{"compound": "Au7W", "space_group": "Fm-3m", "method": "mBEEF", "calculated band gap [eV]": 0.00}
{"compound": "CrTlF6", "space_group": "R-3", "system": "-0.75% biaxial strain in the (0001) plane", "method": "DFT-PBEsol", "calculated band gap [eV]": 0.47}
{"compound": "MoTi3C3N", "space_group": "R3m", "method": "BLYP", "calculated band gap [eV]": 0.00}
{"compound": "Zn2Cd3Se3Te2", "space_group": "Cm", "system": "-2.25% uniaxial strain along [100]", "method": "PBE0", "calculated band gap [eV]": 1.98}
{"compound": "TiMoSe2Te2", "space_group": "C2/m", "method": "r2SCAN+D3(BJ)", "calculated band gap [eV]": 0.00}
{"compound": "FeNi2Ga", "space_group": "Fm-3m", "system": "spins up-up-down-down", "method": "optB86b-vdW", "calculated band gap [eV]": 0.00}
{"compound": "ZnPb3S2Te2", "space_group": "P3m1", "method": "DFT (LDA)", "calculated band gap [eV]": 0.92}
{"compound": "Sn2Pd5Ag5", "space_group": "Pmmm", "system": "Pmmm order with 33% unlike pairs", "method": "DFT-PBEsol", "calculated band gap [eV]": 0.00}
{"compound": "Sc2FeCo3", "space_group": "R-3m", "system": "-1.6% biaxial strain in the (0001) plane", "method": "hybrid DFT (HSE06)", "calculated band gap [eV]": 0.00}
{"compound": "Ga2LaAg3O6", "space_group": "C2/m", "system": "-2% uniaxial strain along [100]", "method": "DFT-PBEsol", "calculated band gap [eV]": 1.06}
{"compound": "Al3Ga4N3As4", "space_group": "Imm2", "method": "GW (G0W0 from r2SCAN)", "calculated band gap [eV]": 0.78}
{"compound": "V2La", "space_group": "P6/mmm", "method": "hybrid DFT (HSE06)", "remark": "not the ground state; doubtful: it relaxed to a cell whose proportions differ from the given one's by over 8%", "calculated band gap [eV]": 0.00}
{"compound": "Ta3Sn", "space_group": "Pm-3n", "system": "+1% uniaxial strain along [111]", "method": "OFR2", "calculated band gap [eV]": 0.00, "experiment": "unstrained Ta3Sn (A15, Pm-3n): band gap 0 eV (a metal, no gap)"}
{"compound": "MgBe3S3Se", "space_group": "Pmm2", "system": "on the lattice of CdBe3S3Se", "method": "DFT-PBEsol", "calculated band gap [eV]": 2.60}
{"compound": "YPO4", "space_group": "P6_222", "method": "DD-RSH-CAM", "calculated band gap [eV]": 9.26, "experiment": "YPO4 (I41/amd): band gap 8.1 eV"}
{"compound": "TbNaO2", "space_group": "I4_1/amd", "method": "DFT (LDA)", "calculated band gap [eV]": 0.00}